Calculated properties

A-type La₂O₃, Si replacing La neighboring F replacing O, charge +2, at a 6-fold site of O, Cs symmetry, local vibrational mode: the highest of 4
functional: r²SCAN
remark: its lab check passed, but had no case like this
isotope shift of the harmonic wavenumber (³⁰Si in place of ²⁸Si at the defect's Si): -13.6 cm-1
isotope shift of the harmonic wavenumber (¹⁸O in place of ¹⁶O at an O 1.65 Å from the defect's Si): -14.3 cm-1

wurtzite GaN (P63mc), interstitial F next to interstitial F, charge -1, Cs symmetry, local vibrational mode: the highest of 4 found about its light atoms, in a phonon gap
functional: r²SCAN
remark: its lab check passed, but had no case like this
isotope shift of the harmonic wavenumber (¹⁵N in place of ¹⁴N at an N 2.29 Å from the defect's F): -8.8 cm-1

cubic Y₂O₃ (Ia3̄), H at an interstitial site neighboring a vacancy on the O sublattice, charge -1, C1 symmetry, local vibrational mode: the highest of 3
functional: r²SCAN
isotope shift of the harmonic wavenumber (D in place of the defect's H): -320.6 cm-1
harmonic H/D wavenumber ratio (D in place of the defect's H): 1.393